crystal; symmetry; method; average nearest-neighbor distance around Y (CN = 5) [Å]; average nearest-neighbor distance around Lu (CN = 5) [Å]
YLuTi2N2O4; C2, #5; r2SCAN meta-GGA; 2.333; 2.269